Computed values

r²SCAN predicts that the (331) facet of Sc2IrGa (Fm-3m) has a vacuum work function of 3.7 eV. r²SCAN predicts that the (111) surface of Zr2Be2Tl (Cmmm) has a vacuum work function of 4.2 eV. r²SCAN+rVV10 gives the (310) facet of Ti5Te4 (I4/m) a vacuum work function of 4.0 eV. r²SCAN predicts that the (010) facet of Hf3AlC (Cmcm) has a vacuum work function of 3.9 eV. r²SCAN predicts that the (110) facet of cubic perovskite SrNbO3 (Pm-3m) has a vacuum work function of 2.9 eV. r²SCAN gives the (131) surface of Ta4NbB6 (Cmmm) a vacuum work function of 4.4 eV. r²SCAN predicts that the (121) facet of Rh2ZrSi (Pnma) has a vacuum work function of 4.2 eV. r²SCAN gives the (211) facet of Ti3Sn (Pm-3n) a vacuum work function of 3.8 eV. DFT-LDA predicts that the (150) facet of ScGe2 (Cmcm) has a vacuum work function of 4.4 eV. r²SCAN predicts that the (31-2) surface of MoPd7 (C2/m) has a vacuum work function of 5.0 eV. r²SCAN predicts that the (103) facet of Pd3Pt2 (I4/mmm) has a vacuum work function of 5.2 eV. r²SCAN predicts that the (111) facet of CoPt3 (Pm-3m) has a vacuum work function of 5.3 eV.